Compound & Space group & System & Theory & Remark & Result \\
\hline
Pd$_3$AlGa$_2$O$_6$ & C2/m & - & DFT (PBEsol) & - & density of states within about 0.4 eV of the Fermi level 0.170 states/eV per atom; shear modulus (Hill average) 83.91 GPa; Young's modulus (Hill average) 219.8 GPa; highest zone-centre vibration of the computed cell 723.6 cm⁻¹; energy of mixing from PdGaO2 and PdAlO2 in the R-3m structure 4.143 meV/atom; Poisson's ratio (Hill average) 0.310 \\
K$_4$IBrCl$_2$F$_4$ & Amm2 & - & hybrid DFT (HSE06) & - & mean distance from I to its 2 nearest neighbours 2.373 Å \\
Sn2In2STe4 & P-3m1 & - & rev-vdW-DF2 & - & volume 30.1 Å³ per atom \\
Mg$_2$H$_2$O$_3$ & P$\bar{3}$m1 & uniaxial strain ∥ [11$\bar{2}$0]: -2% & r2SCAN+D3(BJ) & - & energy relative to the unstrained cell 2.217 meV/atom; uniaxial stress, positive in tension -4.344 GPa \\
Na$_2$PdF$_3$Br & Amm2 & - & DFT (PBEsol) & - & density 4.168 g/cm³; mean distance to the nearest neighbour 2.146 Å; lattice constant a 3.339 Å; lattice constant b 9.444 Å; lattice constant c 7.309 Å; mean distance from the Na site to its 6 nearest neighbours 2.556 Å \\
ScIn2AlN4 & Cmmm & -3% uniaxial strain along [001], other dimensions held & DD-RSH-CAM & - & theoretical smallest direct gap 2.431 eV \\
NbNO & C2/m & - & DFT (r2SCAN) & - & formation energy -1.93 eV per atom \\
Cu$_2$NiPt & P4/mmm & at the lattice parameters of Cu$_2$NiCo & PBEsol+SOC & - & magnetic moment 0.00 μB per atom \\
hcp Ru & - & uniaxial strain ∥ [1$\bar{1}$00]: -1% & AM05 & - & density of states within about 0.2 eV of the Fermi level 0.763 states/eV per atom; mean Fermi velocity 6.782 10⁵ m/s; energy relative to the unstrained cell 2.316 meV/atom; uniaxial stress, positive in tension -5.755 GPa \\
Sn$_2$SSe & C2/m & - & DFT (r2SCAN) & - & formation energy -0.40 eV per atom \\
Hf$_2$V$_3$Cu & R$\bar{3}$m & - & MACE-MPA-0 (machine-learned potential) & - & elastic constant C44 43.20 GPa; Poisson's ratio (Hill average) 0.360; longitudinal speed of sound in a polycrystal 4.176 km/s; transverse speed of sound in a polycrystal 1.952 km/s; elastic Debye temperature 259.6 K \\
RbFeTe$_2$ & C2/c & - & hybrid DFT (HSE06) & - & highest zone-centre vibration of the computed cell 246.2 cm⁻¹; largest spin moment on one atom 3.700 μB \\
Hf$_4$Nb$_3$ & I4/mmm & - & DFT (r2SCAN) & - & density 11.57 g/cm³; mean distance to the nearest neighbour 2.965 Å; lattice constant a 3.602 Å; lattice constant c 21.96 Å; mean distance from the Hf site to its 8 nearest neighbours 3.005 Å \\
KLiZnTe$_2$ & P3m1 & - & DFT (r2SCAN) & doubtful & mean electronic relative permittivity 5.470; long-wavelength refractive index (mean over directions) 2.339 \\
RuRhCdSn & F$\bar{4}$3m & at the lattice parameters of RuRhZnSn & HISS & - & lowest optical phonon at the zone centre (negative if imaginary) 210.8 cm⁻¹ \\
InGaS$_2$Se & Cm & +2.25% (001) biaxial strain, out-of-plane dimension fixed & hybrid DFT (HSE06) & - & theoretical band gap 1.35 eV \\
InGaTe$_2$ & P3m1 & (0001) plane strained biaxially by +1.2% & HSE06+D3(BJ) & - & theoretical band gap 0.63 eV \\
TaMo$_2$ & Cmmm & - & hybrid DFT (HSE06) & - & density of states within about 0.2 eV of the Fermi level 0.410 states/eV per atom \\
Na$_2$GeBr$_2$Cl$_2$ & Cmmm & uniaxial strain ∥ [010]: +3% & DFT (PBEsol) & without LO-TO splitting & highest zone-center phonon 210 cm⁻¹ \\
Ag$_3$Cu$_2$ & Fmmm & - & r2SCAN+SOC & - & theoretical band gap 0.00 eV \\
RbPN2 & Fd-3m & - & GAM & - & volume 13.3 Å³ per atom \\
Hf$_2$TiRh & P4/mmm & - & DFT (PBEsol) & - & lowest optical phonon at the zone centre (negative if imaginary) 86.22 cm⁻¹ \\
NbRuRhGa & F$\bar{4}$3m & - & TPSS & - & formation energy -0.50 eV per atom \\
ZrMo2N3 & P4/nmm & - & DFT (PBEsol) & - & volume 10.4 Å³ per atom \\
MgZnGe$_2$As$_4$ & I$\bar{4}$ & - & r2SCAN-L & - & hole mass (harmonic mean over directions) 0.121 m_e; energy of mixing from MgGeAs2 and ZnGeAs2 in the I-42d structure 9.165 meV/atom \\
Ag$_2$CdSnSe$_2$S$_2$ & Pm & - & DFT (r2SCAN) & - & mean distance from S to its 4 nearest neighbours 2.529 Å; mean distance from Se to its 4 nearest neighbours 2.644 Å \\
LaLuS$_2$ & R$\bar{3}$m & - & DFT (r2SCAN) & without LO-TO splitting & highest zone-center phonon 293 cm⁻¹ \\
LaCu$_2$Ag$_3$ & P6/mmm & - & SevenNet-l3i5 (machine-learned potential) & - & formation energy -0.13 eV per atom \\
MgLiAgTiSe$_4$ & I$\bar{4}$ & - & vdW-DF & - & bulk modulus 34 GPa \\
MgRuO$_4$ & Pnc2 & (001) plane strained biaxially by +1.6% & DFT (LDA) & - & volume 10.3 Å³ per atom \\
Ba$_4$In$_2$AlGaO$_{10}$ & Imm2 & - & SevenNet-0 (machine-learned potential) & - & formation energy -2.40 eV per atom \\
AgHg$_2$Ga & R3m & - & DFT (r2SCAN) & - & density 11.63 g/cm³; mean distance to the nearest neighbour 2.933 Å; lattice constant a 3.243 Å; lattice constant c 27.22 Å; mean distance from the Hg site to its 12 nearest neighbours 3.092 Å \\